DFT results

Task: estimate the r²SCAN+rVV10 result for monoclinic Fr2CeAg2Te4 (space group C2/m).
Answer: electrons per atom (filled shells, Ag 4d) 9.9, band centre from the valence band top (filled shells, Ag 4d) -3.98 eV, electrons per atom (filled shells, Ce 5d) 2.2, electrons per atom (filled shells, Ce 4f) 1.1, band centre from the valence band top (filled shells, Ce 4f) -0.89 eV and electrons per atom (filled shells, Te 5s) 1.8

Task: estimate the r²SCAN+rVV10 result for triclinic C<sub>13</sub>H<sub>9</sub>FN<sub>4</sub>O<sub>4</sub> (space group #2).
Answer: electrons per atom (filled shells, C 2p) 2.7, band centre from the valence band top (filled shells, C 2p) -5.23 eV, electrons per atom (filled shells, H 1s) 0.6, band centre from the valence band top (filled shells, H 1s) -6.27 eV, electrons per atom (filled shells, O 2p) 4.4 and band centre from the valence band top (filled shells, O 2p) -4.01 eV

Task: estimate the r²SCAN+rVV10 result for rhombohedral Ga<sub>2</sub>ZrI<sub>6</sub> (space group #148).
Answer: electrons per atom (filled shells, Ga 4s) 1.9, band centre from the valence band top (filled shells, Ga 4s) -3.81 eV, electrons per atom (filled shells, Ga 4p) 1.2, electrons per atom (filled shells, Zr 4d) 2.7, electrons per atom (filled shells, I 5p) 5.2 and band centre from the valence band top (filled shells, I 5p) -2.71 eV

Task: estimate the DFT (r2SCAN) result for hexagonal Li<sub>3</sub>Nb<sub>7</sub>O<sub>19</sub> (space group #176).
Answer: electrons per atom (filled shells, Nb 4d) 2.4, band centre from the valence band top (filled shells, Nb 4d) -3.85 eV, electrons per atom (filled shells, O 2p) 4.9 and band centre from the valence band top (filled shells, O 2p) -2.41 eV

Task: estimate the DFT (r2SCAN) result for tetragonal MgGaAlO<sub>4</sub> (space group #91).
Answer: electrons per atom (filled shells, Ga 4s) 0.5, band centre from the valence band top (filled shells, Ga 4s) -5.51 eV, electrons per atom (filled shells, Ga 4p) 0.8, band centre from the valence band top (filled shells, Ga 4p) -3.46 eV, electrons per atom (filled shells, Al 3p) 0.7 and band centre from the valence band top (filled shells, Al 3p) -3.12 eV

Task: estimate the DFT (r2SCAN) result for trigonal Mg<sub>2</sub>PtAl<sub>6</sub> (space group #164).
Answer: electrons per atom (filled shells, Pt 5d) 9.1, band centre from the Fermi level (filled shells, Pt 5d) -4.50 eV, electrons per atom (filled shells, Al 3p) 2.4 and band centre from the Fermi level (filled shells, Al 3p) -3.95 eV

Task: estimate the DFT (r2SCAN) result for tetragonal La<sub>2</sub>Ni<sub>4</sub>Ge<sub>3</sub>As (space group #99).
Answer: electrons per atom (filled shells, La 5d) 2.3, band centre from the Fermi level (filled shells, La 5d) -2.75 eV, electrons per atom (filled shells, La 4f) 0.2, band centre from the Fermi level (filled shells, La 4f) -2.04 eV, electrons per atom (filled shells, Ni 3d) 8.9 and band centre from the Fermi level (filled shells, Ni 3d) -1.91 eV

Task: estimate the r²SCAN+rVV10 result for C14H10AgN5O3S2 (space group P2/c).
Answer: electrons per atom (filled shells, Ag 4d) 9.8, band centre from the valence band top (filled shells, Ag 4d) -1.64 eV, electrons per atom (filled shells, C 2p) 2.7, band centre from the valence band top (filled shells, C 2p) -5.53 eV, electrons per atom (filled shells, O 2p) 4.5 and band centre from the valence band top (filled shells, O 2p) -3.44 eV

Q: What does DFT (r2SCAN) give for hexagonal Zr<sub>6</sub>MnAs<sub>2</sub> (space group #189)?
A: The electrons per atom (filled shells, Zr 4d) is 3.1, the band centre from the Fermi level (filled shells, Zr 4d) is -1.70 eV, the electrons per atom (filled shells, Mn 3d) is 5.7, the band centre from the Fermi level (filled shells, Mn 3d) is -2.40 eV, the electrons per atom (filled shells, As 4s) is 1.5 and the band centre from the Fermi level (filled shells, As 4s) is -11.63 eV.

Q: What does r²SCAN+rVV10 give for Tl3BiS3 (space group P21/m)?
A: The electrons per atom (filled shells, S 3p) is 4.6 and the band centre from the valence band top (filled shells, S 3p) is -2.40 eV.

Q: What does DFT (r2SCAN) give for orthorhombic PrIrGe<sub>2</sub> (space group #71)?
A: The electrons per atom (filled shells, Pr 5d) is 2.2, the band centre from the Fermi level (filled shells, Pr 5d) is -2.69 eV, the electrons per atom (filled shells, Ir 5d) is 8.0, the band centre from the Fermi level (filled shells, Ir 5d) is -2.87 eV, the electrons per atom (filled shells, Ge 4s) is 1.4 and the band centre from the Fermi level (filled shells, Ge 4s) is -8.74 eV.

Q: What does DFT (r2SCAN) give for orthorhombic La<sub>5</sub>Rh<sub>2</sub>In<sub>2</sub> (space group #64)?
A: The electrons per atom (filled shells, La 5d) is 2.1, the band centre from the Fermi level (filled shells, La 5d) is -1.76 eV, the electrons per atom (filled shells, La 4f) is 0.2, the band centre from the Fermi level (filled shells, La 4f) is -1.60 eV, the electrons per atom (filled shells, Rh 4d) is 8.3 and the band centre from the Fermi level (filled shells, Rh 4d) is -2.51 eV.